First-principles data

We ran r2SCAN+D3(BJ) on NbHfS4 (P-6m2) and found that its mean atomic volume is 20.9 Å3/atom. We ran DFT-r2SCAN on HgMnSe2 (R3m) (remark: not the ground state; without LO-TO splitting) and found that its highest phonon wavenumber at q = 0 (without LO–TO splitting) is 223 cm⁻¹. When BiAlO2S (P4mm) is calculated with r2SCAN+D3(BJ) (remark: without LO-TO splitting), the highest phonon wavenumber at q = 0 (without LO–TO splitting) is 586 cm⁻¹. When AgHS (Aem2) is calculated with evGW0@PBEsol, the computed energy band gap is 3.26 eV. We ran DFT-r2SCAN on Ag4Br3I (I-42m) and found that its directionally averaged hole effective mass (harmonic mean) is 0.600 m_0. We ran DFT-HSE06 on TaPtGa (P6_3/mmc) and found that its density of electronic states g(E) within roughly 0.2 eV on either side of the Fermi level is 0.463 states/eV per atom. When ZrZnCu4 (F-43m) (on the lattice of ZrAuCu4) is calculated with DFT-r2SCAN, the computed energy band gap is 0.00 eV. We ran OFR2 on ordered LiHgP0.5Sb0.5 (R3m) (-1.5% uniaxial strain along [1-100]) and found that its computed energy band gap is 0.00 eV. When Fe2CoZn (P4mm) is calculated with DFT-PBEsol, the mean atomic volume is 11.4 Å3/atom. When zinc-blende BP (F-43m) is calculated with SOGGA, the computed energy band gap is 1.01 eV. In the lab, it shows a band gap of 2.1 eV (indirect). We ran vdW-DF on NbTiS4 (P-1) and found that its density of electronic states g(E) within roughly 0.4 eV on either side of the Fermi level is 0.542 states/eV per atom. When Al4NSb3 (I-42m) (+4.5% uniaxial strain along [110], other dimensions held) is calculated with r2SCAN-L (remark: doubtful: the gap is so narrow that the bands may be crossed or inverted), the computed energy band gap is 0.14 eV. We ran PET-OMAD-S (machine-learned potential) on LiCuGa2Se4 (I-42m) (remark: without LO-TO splitting) and found that its highest phonon wavenumber at q = 0 (without LO–TO splitting) is 385 cm⁻¹. When Ba2Ge3Sn (Pmm2) is calculated with PET-OMat-S (machine-learned potential), the formation enthalpy is -0.51 eV atom⁻¹. When SrAuSn (P6_3/mmc) is calculated with MACE-MPA-0 (machine-learned potential), the elastic stiffness c44 is 24.21 GPa, the Poisson's ratio (Hill) is 0.268, the longitudinal wave speed cL in a polycrystal is 2.917 km/s, the aggregate shear-wave velocity VS is 1.641 km/s and the θD^el is 178.2 K. When CsLaTe2 (R3m) (-2.4% uniaxial strain along [11-20]) is calculated with DFT-HSE06, the mean atomic volume is 43.3 Å3/atom.